First-principles data

formula & system & theory & single-atom (Einstein) wavenumber (stiffest axis, with all other atoms held) [cm-1] \\
\hline
4H-silicon carbide & defect pair of a nitrogen atom occupying a carbon lattice site and a vacant carbon site (N$_{C}$–Va$_{C}$), 4H polytype, charge 0, Cs symmetry, atom: the defect's N, with 3 Si as neighbours & RPBE at r2SCAN's lattice & 693 \\